Computed values

| formula | symmetry | system | method | remark | result | experimental value |
|---|---|---|---|---|---|---|
| GeBi₄S₇ | Cm, monoclinic | Sb atom occupying a Bi lattice site (site 2 of 4), 1 in 12 | HSE06 | - | theoretical widest gap near the Fermi level 1.342 eV; theoretical gap between filled and empty levels 1.342 eV | - |
| Y₃Rh₂AgIn₃ | P-62m, hexagonal | - | HSEsol | - | density of states within about 0.4 eV of the Fermi level 0.467 states/eV per atom | - |
| tetragonal WO₃ | P4/ncc, tetragonal | Ir atom occupying a W lattice site, 1 in 8 | r2SCAN+rVV10 | doubtful: the moment doesn't fit the electron count, so bands are partly filled on this k-mesh | net spin moment of the cell 2.778 μB; largest spin moment on one atom 0.945 μB | - |
| AgAlSnSe₄ | I-4, tetragonal | P atom occupying a Se lattice site, 1 in 20 | HSE06 | - | lattice constant a 6.006 Å; lattice constant c 10.74 Å; mean distance from the doped site to its 3 nearest neighbours 2.438 Å; change in volume per atom -0.145 % | - |
| La₂GaTe (001) surface | Cmcm, orthorhombic | 4.4 Å film | PBEsol | - | surface energy 0.87 J/m² | - |
| Cs₂K₂HgSb₂ (11-20) surface | R-3m, rhombohedral | 12.2 Å film | HSE06 | - | ionization potential 3.02 eV | - |
| ordered VMoS₂Te₁.₅Se₀.₅ | Pm, monoclinic | - | HSE06+D3(BJ) | - | net moment 0.17 μB per atom | - |
| Y₂Ni₄CuAs₃ | P-4m2, tetragonal | neutral Ni-on-As antisite defect (5-fold site), 30-atom cell | PBEsol | doubtful: the average over energy may be far from the value at the Fermi level itself, and can even change the other way | density of states within about 0.4 eV of the Fermi level 0.641 states/eV per atom | - |
| ilmenite-type ZnTiO3 | R-3 | Ru substituting for Zn, 1 in 8 | HSE06 | - | theoretical widest gap near the Fermi level 2.429 eV; theoretical gap between filled and empty levels 2.429 eV | undoped ZnTiO3 (R-3): band gap 3.1 eV |
| La₃ScZn₄ | P4/mmm, tetragonal | Zr atom occupying a Sc lattice site, 1 in 4 | PBEsol | - | density of states within about 0.4 eV of the Fermi level 0.975 states/eV per atom | - |
| TiCuNiAl | F-43m, cubic | - | EAM (force field) | - | energy of mixing from TiCu2Al and TiNi2Al in the Fm-3m structure 0.883 meV/atom | - |
| CaAlSi | I4₁md, tetragonal | - | rVV10 | - | density of states within about 0.2 eV of the Fermi level 0.357 states/eV per atom | - |